DFT results

According to GGA-PBEsol, Br$_6$CuGaK$_2$ (Fm$\bar{3}$m) (at 3 GPa) has a computed E$_{gap}$ of 0.0 eV.